Computed values

As2Ga6P3Sb in Pmm2, neutral interstitial Sb, 24 atoms per supercell, pure elements as reference / DFT-HSE06 (remark: doubtful: it includes the strain energy of another functional's geometry) / formation energy 4.11 eV
Al3Ga2Mg2 in C2/m, (0 1 0) facet, slab thickness = 10.1 Å / DFT-r2SCAN / work function φ 4.32 eV
Ba2CaNbO6 in C2/m, (0 1 0) facet, slab thickness = 8.9 Å / DFT-r2SCAN / calculated bandgap 0.00 eV
Co3Fe3Hf4Mn2 in P-1 / BEEF-vdW (remark: doubtful: it includes the strain energy of another functional's geometry) / formation energy -0.28 eV per atom
Co9MnV2 in P4/mmm / DFT (LDA) / average DOS within approximately ±0.4 eV of the Fermi level 1.198 states/eV per atom / near-EF spin polarization 20.90 % / maximum site-projected spin moment 1.688 μB
CoRh in I4_1/amd, (1 1 0) facet, slab thickness = 5.1 Å / DFT-r2SCAN (remark: doubtful) / near-EF spin polarization -63.11 %
Cu2Li2S4Ti in I-42m, neutral S vacancy, 36 atoms per supercell, pure elements as reference / DFT-HSE06 (remark: doubtful: it includes the strain energy of another functional's geometry) / formation energy 4.04 eV
M-GdO4Ta, Pb substitutional on Ta, 1 in every 4 substituted / MS1 (remark: doubtful: it includes the strain energy of another functional's geometry) / substitution energy E_sub 9.54 eV
CsNaTlBi in R3m / HSEsol / calculated largest gap near EF 0.801 eV / calculated energy gap between occupied and unoccupied states 0.801 eV
MoTa3 in P2_1/m / DFT-HSE06 / average DOS within approximately ±0.2 eV of the Fermi level 0.737 states/eV per atom
GaHfTiZn in I-4m2, (1 0 0) facet, slab thickness = 4.1 Å / DFT-r2SCAN / E_surf 1.78 J m-2
Y3ScIn4N8 in Cm, Ti substituting for In (site 3 of 4), 1 in 8 / DFT-HSE06 / substitution energy E_sub -2.84 eV